{"compound": "ruthenium monosilicide", "space_group": "Pm-3m", "system": "in biaxial tension in (110), equal strains in the plane, free along its normal", "method": "r2SCAN meta-GGA", "remark": "run without spin, though a magnetic state lies lower at the highest stress; past the first instability in r2SCAN", "in-plane normal stress along [001] at maximum stress (tension positive) [GPa]": 28.2, "normal stress σ acting in the plane at 90° to [001], at the highest point of the stress-strain curve (σ > 0 in tension) [GPa]": 22.8, "shortest Ru–Si bond length at peak stress among bonds present in the unstrained crystal [angstrom]": 2.47, "largest separation of initially neighbouring ruthenium and silicon atoms at the highest stress reached [angstrom]": 2.83, "shortest interatomic distance d(Ru–Ru) at the highest stress for pairs that were neighbours before straining [angstrom]": 2.96, "max. Ru-Ru interatomic distance at max. stress (zero-strain neighbor list) [angstrom]": 3.26}